DFT results

According to DFT (PBEsol), PtV₅ (Cmmm, orthorhombic) (remark: without LO-TO splitting) has a highest zone-center phonon of 297 cm⁻¹.